{"formula": "Mn2Fe4CoNiPd4", "sg": "#25", "xc": "PET-OMat-S (machine-learned potential)", "transverse speed of sound in a polycrystal [km/s]": 2.356, "elastic Debye temperature [K]": 330.3}
{"formula": "K2AgAs", "sg": "#63", "case": "substitutional Mn impurity at the Ag site (Mn_Ag), doped with 25% manganese", "xc": "GW (G0W0@r2SCAN)", "computed widest gap near the Fermi level [eV]": 0.690, "computed gap between filled and empty levels [eV]": 0.415}
{"formula": "Ba3In2Bi4", "sg": "#12", "xc": "PET-OMAD-S (machine-learned potential)", "formation energy [eV per atom]": -0.65}
{"formula": "GaMoO4F", "sg": "#129", "xc": "r2SCAN", "remark": "doubtful: it includes the strain energy of another functional's geometry", "formation energy [eV per atom]": -2.25}
{"formula": "Ba2ZnIn", "sg": "#225", "case": "(110) surface plane, thickness t = 14.5 Å", "xc": "PBEsol+D3(BJ)", "remark": "doubtful: it includes the strain energy of another functional's geometry", "surface energy [J/m²]": 0.69}
{"formula": "Cu2HfSSe2", "sg": "P-1", "case": "neutral Se vacancy (4-fold site), 24-atom cell, from the pure elements", "xc": "PBEsol", "formation energy [eV]": 3.04}
{"formula": "Ta5Nb4Ru", "sg": "P4/mmm", "xc": "MS0", "density of states within about 0.2 eV of the Fermi level [states/eV per atom]": 1.038}
{"formula": "ReFeP", "sg": "#62", "xc": "PBEsol", "formation energy [eV per atom]": -0.53}
{"formula": "MgCdZn2O4", "sg": "#119", "xc": "r2SCAN+D3(BJ)", "remark": "doubtful: it includes the strain energy of another functional's geometry", "formation energy [eV per atom]": -1.79}
{"formula": "HfSeHBr", "sg": "#160", "case": "2D form, 3 ML", "xc": "rev-vdW-DF2", "remark": "doubtful", "ionization energy [eV]": 6.34}
{"formula": "In2Te3", "sg": "Cm", "case": "As substituting for Te (3-fold site), 1 in 21", "xc": "LDA", "remark": "doubtful", "net spin moment of the cell [μB]": 0.393, "largest spin moment on one atom [μB]": 0.056}
{"formula": "CsGeBiBr6", "sg": "#149", "case": "substitutional Sb impurity at the Bi site (Sb_Bi), doped with 16.7% antimony", "xc": "DD-RSH-CAM", "computed widest gap near the Fermi level [eV]": 4.599, "computed gap between filled and empty levels [eV]": 4.599}
{"formula": "In2SnTe", "sg": "I-42d", "case": "neutral In vacancy, 32-atom cell, from the pure elements", "xc": "PET-OMat-S (machine-learned potential)", "formation energy [eV]": 1.26}
{"formula": "LaCo2Zn5", "case": "film with its surfaces parallel to the (010) planes, thickness t ≈ 7 Å (ordered-cell indices)", "xc": "HSEsol", "remark": "doubtful", "density of states within about 0.2 eV of the Fermi level [states/eV per atom]": 0.368}
{"formula": "Ag4CuIn3", "sg": "#156", "case": "neutral Ag-site vacancy (V_Ag) (site 3 of 4), 32 atoms per supercell, pure elements as reference", "xc": "HSE06", "remark": "doubtful: it includes the strain energy of another functional's geometry", "formation energy [eV]": 0.74}
{"formula": "YCu6O8Cl", "sg": "Fm-3m", "xc": "r2SCAN", "density of states within about 0.4 eV of the Fermi level [states/eV per atom]": 0.455}